When the N_Si–S_Si center in diamond cubic elemental silicon (space group Fd3̄m, cubic) (charge 0, spin 1/2, about C3v symmetry, nucleus: Si with 4 Si at 2.35 to 2.36 Å, 3.84 Å from the atom with the most spin, mean of 3 alike) is calculated with HSE06 hybrid DFT (remark: the cell is far too small for this state; sensitive to the k-mesh), the net unpaired spin inside the atomic Voronoi polyhedron is 0.007 electrons, the site-projected net spin of s character (PAW sphere) is 0.001 electrons and the spin-up minus spin-down p occupation in the atom's PAW sphere is 0.001 electrons.
We ran PBEsol on HSE06 geometries on the Al_Si–Y_Hf center in hafnon (hafnium orthosilicate) (charge -1, spin 1/2, about Cs symmetry, nucleus: Hf with 8 O at 2.02 to 2.30 Å, 4.47 Å from the atom with the most spin) and found that its net unpaired spin inside the atomic Voronoi polyhedron is -0.001 electrons.
When the S_O–Zr_Si center in alpha-quartz silicon dioxide (charge +3, spin 1/2, about C1 symmetry, nucleus: Si with 3 O at 1.59 Å and 1 S at 2.34 Å, 2.34 Å from the atom with the most spin) is calculated with HSE06 hybrid DFT, the net unpaired spin inside the atomic Voronoi polyhedron is -0.001 electrons, the site-projected net spin of s character (PAW sphere) is -0.002 electrons and the spin-up minus spin-down p occupation in the atom's PAW sphere is -0.004 electrons.
We ran r²SCAN on HSE06 geometries on the C_Si–Cl_C center in 4H-carborundum (4H polytype, charge +2, spin 1/2, on the hexagonal site of Si and the quasi-cubic site of C, about Cs symmetry, nucleus: Si with 4 C at 1.90 to 1.98 Å, 3.2 Å from the atom with the most spin) and found that its net unpaired spin inside the atomic Voronoi polyhedron is 0.043 electrons.
When Ta on Ti's site in rutile TiO2 (space group P42/mnm) (charge 0, spin 1/2, about C2v symmetry, nucleus: Ti with 6 O at 1.86 to 2.03 Å, 2.86 Å from the atom with the most spin, the lower in isotropic coupling's size of 2 such) is calculated with PBEsol on HSE06 geometries (remark: the defect's images may have set the spin's place), the net unpaired spin inside the atomic Voronoi polyhedron is 0.105 electrons.
When the point defect Ag_Si in zinc-blende SiGe (an ordered alloy, charge -2, spin 1/2, about C1 symmetry, nucleus: Si with 4 Ge at 2.39 to 2.41 Å, 2.39 Å from the atom with the most spin) is calculated with r²SCAN on HSE06 geometries, the net unpaired spin inside the atomic Voronoi polyhedron is 0.033 electrons.
When the C_O–Ta_Hf center in m-hafnium dioxide (charge 0, spin 1/2, on the O site with 4 Hf at a mean 2.20 Å, about C1 symmetry, nucleus: Hf with 6 O at 2.03 to 2.25 Å and 1 C at 2.34 Å, 2.34 Å from the atom with the most spin) is calculated with DD-PBE0 on HSE06 geometries (remark: this charge is never the stable one), the net unpaired spin inside the atomic Voronoi polyhedron is 0.073 electrons.
We ran r²SCAN on HSE06 geometries on the point defect Fe_Ge in rutile germanium oxide (space group P4₂/mnm, tetragonal) (charge -1, spin 5/2, about D2h symmetry, nucleus: O with 2 Ge at 1.84 to 1.85 Å and 1 Fe at 1.96 Å, 1.96 Å from the atom with the most spin, mean of 4 alike) and found that its net unpaired spin inside the atomic Voronoi polyhedron is 0.123 electrons.
When the Ga_Ge–V_Ge center in diamond-cubic germanium (at the measured lattice, charge 0, spin 1/2, about Cs symmetry, nucleus: Ga with 3 Ge at 2.42 to 2.43 Å, part of the defect, 3.98 Å from the atom with the most spin) is calculated with DD-PBE0 on HSE06 geometries (remark: sensitive to the k-mesh), the net unpaired spin inside the atomic Voronoi polyhedron is 0.004 electrons.
When the Y_Hf–Y_Zr center in hafnium zirconate (HfZrO₄) (space group Pc, monoclinic) (polar orthorhombic phase, Hf and Zr in alternate (001) planes, charge -1, spin 1/2, about C1 symmetry, nucleus: Hf with 7 O at 2.05 to 2.21 Å, 2.16 Å from the atom with the most spin) is calculated with DD-PBE0 on HSE06 geometries (remark: this charge is never the stable one), the net unpaired spin inside the atomic Voronoi polyhedron is -0.017 electrons.
When the Mg_Al–Y_Al center in sapphire (aluminium oxide) (charge +2, spin 3/2, about C1 symmetry, nucleus: Y with 8 O at 2.07 to 3.00 Å, part of the defect, 3.05 Å from the atom with the most spin) is calculated with DD-PBE0 on HSE06 geometries, the net unpaired spin inside the atomic Voronoi polyhedron is 0.014 electrons.
We ran DD-PBE0 on HSE06 geometries on the point defect Cr_Ga in zinc-blende gallium(III) arsenide (space group F4̄3m, cubic) (charge -1, spin 2, about Cs symmetry, nucleus: Ga with 4 As at 2.41 to 2.46 Å, 4.07 Å from the atom with the most spin, mean of 2 alike) and found that its net unpaired spin inside the atomic Voronoi polyhedron is 0.017 electrons.
When Al on Ga's site next to Fe on Ga's site in beta-Ga2O3 (space group C2/m) (charge 0, spin 5/2, on the Ga site with 6 O at a mean 2.00 Å and the Ga site with 6 O at a mean 2.00 Å, about C1 symmetry, nucleus: Fe with 6 O at 1.96 to 2.14 Å, part of the defect and with the most spin) is calculated with DD-PBE0 on HSE06 geometries, the net unpaired spin inside the atomic Voronoi polyhedron is 4.323 electrons.
When F on O's site next to Nb on Zr's site in monoclinic ZrO2 (space group P21/c) (charge 0, spin 1, on the O site with 3 Zr at a mean 2.09 Å, about C1 symmetry, nucleus: Zr with 7 O at 2.06 to 2.27 Å, 3.38 Å from the atom with the most spin) is calculated with r²SCAN on HSE06 geometries, the net unpaired spin inside the atomic Voronoi polyhedron is 0.013 electrons.
We ran DD-PBE0 on HSE06 geometries on the Al_Sn–Sb_Sn center in rutile stannic oxide (charge +1, spin 1/2, about C1 symmetry, nucleus: Sn with 6 O at 2.03 to 2.22 Å, 2.22 Å from the atom with the most spin, the higher in isotropic coupling's size of 2 such) and found that its net unpaired spin inside the atomic Voronoi polyhedron is -0.006 electrons.
We ran DD-PBE0 on HSE06 geometries on the Ca_Y–Ge_Y center in cubic yttrium(III) oxide (charge +1, spin 1/2, on the Y site with 6 O at a mean 2.28 Å and the Y site with 6 O at a mean 2.28 Å, about C1 symmetry, nucleus: Y with 6 O at 2.20 to 2.46 Å, 2.23 Å from the atom with the most spin) and found that its net unpaired spin inside the atomic Voronoi polyhedron is -0.012 electrons.
When the Ge_La–Oᵢ center in A-type lanthanum(III) oxide (charge +2, spin 1/2, about C1 symmetry, nucleus: La with 8 O at 2.31 to 3.20 Å, 2.58 Å from the atom with the most spin) is calculated with r²SCAN on HSE06 geometries, the net unpaired spin inside the atomic Voronoi polyhedron is -0.003 electrons.
When Be on C's site next to Be on C's site in C (space group Fd-3m) (charge 0, spin 1, about C3v symmetry, nucleus: C with 4 C at 1.51 to 1.55 Å, 1.51 Å from the atom with the most spin, mean of 3 alike) is calculated with r²SCAN on HSE06 geometries, the net unpaired spin inside the atomic Voronoi polyhedron is 0.000 electrons.
We ran DD-PBE0 on HSE06 geometries on Al on Si's site next to Ti on Si's site in beta-Si3N4 (space group P63/m) (charge 0, spin 1/2, about C1 symmetry, nucleus: Si with 4 N at 1.72 to 1.77 Å, 1.77 Å from the atom with the most spin, the lower in isotropic coupling's size of 2 such) and found that its net unpaired spin inside the atomic Voronoi polyhedron is 0.001 electrons.
When the Mn_Ga–O_N center in hexagonal gallium(III) nitride (charge 0, spin 5/2, about Cs symmetry, nucleus: Mn with 3 N at 2.05 Å and 1 O at 2.16 Å, part of the defect and with the most spin) is calculated with r²SCAN on HSE06 geometries, the net unpaired spin inside the atomic Voronoi polyhedron is 4.505 electrons.
We ran r²SCAN on HSE06 geometries on Hf on Al's site next to interstitial H in wurtzite AlN (space group P63mc) (charge +1, spin 1/2, about Cs symmetry, nucleus: Hf with 5 N at 2.03 to 2.92 Å and 1 H at 2.08 Å, part of the defect, 2.08 Å from the atom with the most spin) (remark: this charge is never the stable one) and found that its net unpaired spin inside the atomic Voronoi polyhedron is 0.016 electrons.
When the point defect Li_Ga in zinc-blende gallium(III) phosphide (charge -1, spin 1/2, about C3v symmetry, nucleus: P with 3 Ga at 2.31 to 2.33 Å and 1 Li at 2.33 Å, 3.94 Å from the atom with the most spin, mean of 3 alike) is calculated with HSE06 hybrid DFT, the net unpaired spin inside the atomic Voronoi polyhedron is 0.033 electrons, the site-projected net spin of s character (PAW sphere) is 0.002 electrons and the spin-up minus spin-down p occupation in the atom's PAW sphere is 0.020 electrons.